formula	space group	functional	result
orthorhombic DyNiC2(111) surface	#38	RPBE	adsorption energy of N by RPBE -0.76 eV
hexagonal W2MoC3(11-20) surface	#189	RPBE	adsorption energy of N by RPBE -0.77 eV
monoclinic YRuSi2(100) surface	#11	RPBE	adsorption energy of N by RPBE -1.02 eV; adsorption energy of O by RPBE -1.98 eV; adsorption energy of N less that of O by RPBE 0.96 eV
ThCr2Si2-type TbIr2Si2(001) surface	-	RPBE	adsorption energy of N by RPBE -1.13 eV; adsorption energy of O by RPBE -1.65 eV; adsorption energy of N less that of O by RPBE 0.51 eV